Task: estimate the r2SCAN meta-GGA result for Mg4Rh (space group I4/m).
Answer: shortest Mg–Rh bond length 2.68 Å

Q: What does r²SCAN+rVV10 give for RbNaHg2I6 (space group R3)?
A: The shortest Hg–I bond length is 2.73 Å, the shortest Na–I bond length is 3.18 Å and the shortest Rb–I bond length is 3.53 Å.

Q: What does r2SCAN meta-GGA give for Zr5Sb3As (space group P63/mcm)?
A: The shortest Zr–As bond length is 2.71 Å, the shortest Zr–Sb bond length is 2.95 Å and the Zr–Zr nearest-neighbor distance is 2.97 Å.

Task: estimate the r2SCAN meta-GGA result for Ce6PSe3S2 (space group C2/m).
Answer: shortest Ce–P bond length 2.89 Å, shortest Ce–S bond length 2.91 Å and shortest Ce–Se bond length 3.04 Å

Q: What does r2SCAN meta-GGA give for V5Zn2C3 (space group R-3m)?
A: The shortest V–C bond length is 1.97 Å and the shortest V–Zn bond length is 2.73 Å.

Q: What does r2SCAN meta-GGA give for Ag2InAl2 (space group P4/mbm)?
A: The shortest Ag–Al bond length is 2.76 Å and the In–In nearest-neighbor distance is 2.80 Å.

Task: estimate the r2SCAN meta-GGA result for Ce6Mg23Ge (space group Fm-3m).
Answer: Mg–Mg nearest-neighbor distance 2.98 Å and shortest Ce–Ge bond length 2.99 Å

Task: estimate the r2SCAN meta-GGA result for RaZr(AsO4)2 (space group C2/m).
Answer: shortest As–O bond length 1.66 Å, shortest Zr–O bond length 2.04 Å and shortest Ra–O bond length 2.88 Å

Q: What does r²SCAN+rVV10 give for C7H10CuF6NS2 (space group C2/c)?
A: The shortest H–C bond length is 1.09 Å, the shortest N–C bond length is 1.31 Å, the shortest C–F bond length is 1.35 Å, the shortest C–S bond length is 1.72 Å and the shortest Cu–C bond length is 1.94 Å.

Q: What does r2SCAN meta-GGA give for YCuGa (space group P-6m2)?
A: The shortest Cu–Ga bond length is 2.49 Å and the shortest Y–Ga bond length is 3.06 Å.

Task: estimate the r2SCAN meta-GGA result for SrCa2Ag (space group Pnma).
Answer: shortest Ca–Ag bond length 3.13 Å and shortest Sr–Ag bond length 3.23 Å

Task: estimate the r²SCAN+U+rVV10 result for RbCuBr3 (space group I4/mmm).
Answer: shortest Cu–Br bond length 2.35 Å and shortest Rb–Br bond length 3.63 Å

Task: estimate the r²SCAN+rVV10 result for C7H8N2 (space group I-4).
Answer: shortest H–N bond length 1.02 Å, shortest C–H bond length 1.08 Å, shortest C–N bond length 1.31 Å and C–C nearest-neighbor distance 1.39 Å

Q: What does r²SCAN+U give for manganotantalite (MnTa2O6)?
A: The shortest Ta–O bond length is 1.94 Å and the shortest Mn–O bond length is 2.06 Å.

Q: What does r2SCAN meta-GGA give for Cs2AuF4 (space group P4/mmm)?
A: The shortest Au–F bond length is 2.09 Å and the shortest Cs–F bond length is 3.10 Å.

Q: What does r2SCAN meta-GGA give for La4Cu6MgS10 (space group P-1)?
A: The shortest Cu–S bond length is 2.26 Å, the shortest Mg–S bond length is 2.58 Å and the shortest La–S bond length is 2.88 Å.

Task: estimate the r2SCAN meta-GGA result for HfNbC (space group Pmn2_1).
Answer: shortest Nb–C bond length 2.20 Å and shortest Hf–C bond length 2.26 Å

Q: What does r2SCAN meta-GGA give for Sr2Cu3AgAs4 (space group P-4m2)?
A: The shortest Cu–As bond length is 2.43 Å, the shortest Ag–As bond length is 2.63 Å and the shortest Sr–As bond length is 3.28 Å.

Task: estimate the r2SCAN meta-GGA result for CaPd5In7 (space group Imm2).
Answer: shortest Pd–In bond length 2.70 Å, In–In nearest-neighbor distance 2.92 Å and shortest Ca–In bond length 3.14 Å

Q: What does r²SCAN+rVV10 give for Ba2AgBi2 (space group C2/m)?
A: The shortest Ag–Bi bond length is 2.81 Å and the shortest Ba–Bi bond length is 3.53 Å.

Task: estimate the r²SCAN+rVV10 result for LiUBr6 (space group C2).
Answer: shortest Li–Br bond length 2.66 Å and shortest U–Br bond length 2.67 Å

Task: estimate the r²SCAN+rVV10 result for Cs3ScPu2Se6 (space group C2/m).
Answer: shortest Sc–Se bond length 2.77 Å, shortest Pu–Se bond length 2.93 Å and shortest Cs–Se bond length 3.54 Å

Q: What does r2SCAN meta-GGA give for Ce2Al3Ge4 (space group Cmce)?
A: The shortest Al–Ge bond length is 2.52 Å and the shortest Ce–Ge bond length is 3.10 Å.

Q: What does r²SCAN+U give for AgMn2PaO6 (space group R3)?
A: The shortest Mn–O bond length is 1.92 Å, the shortest Pa–O bond length is 2.19 Å and the shortest Ag–O bond length is 2.34 Å.